rVV10 predicts that HfSnO4 (space group C2/m) has an E_f of -2.42 eV per atom.

SevenNet-l3i5+D3(BJ) (machine-learned potential) gives Rb2CaCdF6 (space group Fm-3m) an E_f of -3.06 eV per atom.

r2SCAN gives RbZn2AlS4 (space group I-42m) an E_f of -1.06 eV per atom.

PBEsol gives Ag3AsS2Te2 (space group C2) an E_f of -0.01 eV per atom.